Simulation summary

r2SCAN+rVV10 gives an F atom (bonded to C, and to Hf of the surface; F-C 1.43 Å, F-surface Hf 2.43 Å) of intact adsorbed hexafluorobutadiene on bare m-HfO2(001) surface (adsorbed at an areal density of 0.95/nm²) (remark: the surface is metastable, as it has a lower form; at best metastable, as a reacted form is lower; a bond of the surface opens) a vertical distance above the highest heavy atom of the adsorbate-free surface of 1.0 Å. harmonic transition-state theory on r2SCAN+rVV10//rev-vdW-DF2 predicts that the dissociation of adsorbed RuCl2(CO) into adsorbed RuCl(CO) and Cl on the Al/Ru-terminated RuAl(110) surface (remark: the same calculation in rev-vdW-DF2 missed its lab check on barriers; the slab's lower magnetic state isn't used) has a log10(k1/s⁻¹), forward step, T = 200 °C of 11.4, a log10(k1/s⁻¹), forward step, T = 300 °C of 11.5, a log10(k1/s⁻¹), forward step, T = 400 °C of 11.7 and a log10 of the site-normalized backward rate constant in s⁻¹ at unit coverages, 300 °C of 10.0. r2SCAN+rVV10 gives bare InP(110) following hydrogen adsorption, 10.9 × 10¹⁴ cm⁻² H added (1.47 nm² supercell) (remark: a rebuilt layer, which a real surface needn't reach) a broken back-bond count per simulation cell of 4. RPBE on rescaled r2SCAN geometries predicts that an isolated [110] nanowire with a diameter of 1.71 nm, made of titanium aluminide in P4/mmm, No. 123 (Miller indices of the 4-atom cell, 40 atoms per periodic unit, composition Al20Ti20) has a maximum atomic magnetic moment of 1.02 μB, a minimum local magnetic moment (negative if antiparallel to the largest) of -0.14 μB and a Σμ_i over all atoms in the 40-atom cell of 6.72 μB. r2SCAN+rVV10 predicts that the etch step (*Ge)(*GeH)2GeCl + HF(g) → (*Ge)(*GeH)GeClF + *GeH2 (HF breaking the Ge-Ge chain bond) on Ge(110), with one H on each top Ge atom (1.36 nm² cell) has a Δμz per cell (TS − initial surface, z pointing out of the surface) of -0.19 e Å, a Hirshfeld charge of the reacting F in the TS of -0.23 e, a Hirshfeld charge of the reacting H in the TS of 0.00 e and a dipole change Δμ per cell along the outward surface normal (adsorbed-product state minus starting surface) of -0.13 e Å. PBEsol ΔSCF on r2SCAN+rVV10 geometries gives a W atom (in F5W; bonded to 5 F, and to 2 O of the surface) of the adsorbed product of the step O-H* + WF6 → O-WF5* + HF on hydroxylated hexagonal La2O3(0001), with 10.0 OH per nm² (coverage 0.83 per nm²) (remark: not checked against measurements; one of several forms of this termination; the surface is metastable, as it has a lower form; the product may have lower forms; a little less sure, as it converged slowly; less sure for a transition metal in a compound) a W 4f7/2 chemical shift referenced to the tungsten atom bonded to 6 F in the free WF6 molecule of -5.99 eV. r2SCAN on r2SCAN+rVV10 geometries gives a W atom (in F5W; bonded to 5 F, and to 2 Ge of the surface) of reacted WF6 (split into F5W (on Ge and Si) and F (on Si)) on bare Si0.5Ge0.5(100) in the p(2×2) buckled-dimer reconstruction (adsorbed at an areal density of 0.82/nm²) (remark: one random arrangement of the alloy; other products may be lower; less sure, as electrons probably drifted into a level that the hole pulls down) a Bader charge on W in the core-hole state, including the charge of the hole of 2.23 e and a screening electrons gained by the adsorbate with the core hole (Bader count, which overstates charge transfer) of 1.06. HSE06 on r2SCAN geometries predicts that phosphorus on the silicon sublattice at a threading edge dislocation with b = 1/3⟨11-20⟩ in silicon carbide in P63mc, No. 186 (4H form, slip vector 1/3⟨11-20⟩ on (1-100), line sense along [0001], best core structure found by energy, defect repeat distance along the line 10.1 Å) (remark: the same calculation in r2SCAN missed its lab check in Si; may not be converged with the cell's size; a better reconstructed core would probably bind less) has a defect–dislocation binding energy at midgap EF, q = 0 at the core and q = +1 in the bulk, positive for attraction of 1.10 eV and an Eb to the dislocation (q = +1, Eb > 0 attractive) of 1.05 eV. PBEsol predicts that the band of the bend of OH bonded to Al and In (mixed with the bend of OH bonded to two Zn; the lower in wavenumber of 2 such; one mode per cell) at the reacting site before the step O-AlCl2* + H2O → O-AlCl(OH)* + HCl (earlier: AlCl3 monomer binds at O-H and loses Cl as HCl) on amorphous InGaZnO4 with 6.9 OH per nm² (1.2 nm² cell) (remark: such values missed their lab check in r2SCAN+rVV10; one small patch, and a learned potential made the glass) has a harmonic vibrational frequency of 963 cm^-1. RPBE predicts that the N_S–V_S pair in tungstenite (tungsten disulfide) in P63/mmc, No. 194 (2H polytype, at the measured lattice, charge -1, C1 symmetry, local vibrational mode: the 2nd highest of 4) has a harmonic frequency of 590 cm^-1. r2SCAN predicts that an O atom (bonded to 3 Ga at 1.84 to 1.89 Å) (the 3rd highest in coupling of 3 such) in amorphous In-Ga oxide (In:Ga = 1:5) (defect-free, quenched sample 6) (remark: such values missed their lab check; a learned potential made the glass) has a NQCC C_Q for ¹⁷O of 5.29 MHz and an EFG tensor asymmetry of 0.45. HSE06-D3(BJ)//r2SCAN+rVV10 predicts that the etch step *TiF + HF(g) → *TiF-F + H (on 1 O) (HF splitting its H-F bond) on fluorinated anatase TiO2(001), with 4.7 terminal F per nm² (1.28 nm² cell) (remark: not checked against measurements; a higher saddle may lie on the way; the saddle covers only a later part of the step) has a ΔE‡ relative to the adsorbed state of 0.29 eV, an energy of the transition state relative to the isolated reactants of -0.06 eV and an overall barrier (largest rise from any state to a later one) of 0.29 eV.